Calculated properties

| Crystal | Case | Functional | Remark | Gain in potential energy (at 35.8 fs) [eV] | Gain in potential energy (at 44.8 fs) [eV] | Gain in potential energy (at 84.7 fs) [eV] | Gain in potential energy (at 118.7 fs) [eV] | Gain in potential energy (at 134.4 fs) [eV] | Gain in potential energy (at 166.2 fs) [eV] |
|---|---|---|---|---|---|---|---|---|---|
| initially bare monoclinic HfO2(-111), after adding 10.7 HF per nm² | one impact of a neutral 25 eV Ar atom, θ = 0° from the surface normal, impact parameter b = 1.26 Å (H, depth 0.3 Å) and 1.79 Å (F, depth 0.2 Å), T_slab = 0 K, depth = 0 at the topmost host atom, negative above | r²SCAN molecular dynamics | the total energy wasn't well conserved; one trajectory, not a mean | 9.59 | 17.11 | 13.58 | 13.21 | 11.63 | 11.33 |